Calculated properties

When the initial uptake of bis(cyclopentadienyl)cobalt after the inhibitor aniline (100 Pa; a layer with a one-molecule gap in each cell wherever it stays) on bare Co(0001) versus amorphous SiO2 with 4.1 OH per nm² (precursor at 10 Pa) is calculated with transition-state theory on r²SCAN+rVV10 (no better than guessing on published processes) (remark: this method missed its lab check on sticking probabilities; first steps on ideal surfaces, not a film's selectivity; one patch of a glass that a learned potential made; the slab has a lower form; this approach missed its lab check on selectivity; uptake on Co(0001) is rough), the log10 of the ratio of the uptake rate on Co(0001) to that on SiO₂ at 150 °C is 5.8, the log10 of the ratio of the uptake rate on Co(0001) to that on SiO₂ at 250 °C is 5.3 and the log10 of the ratio of the uptake rate on Co(0001) to that on SiO₂ at 350 °C is 5.0.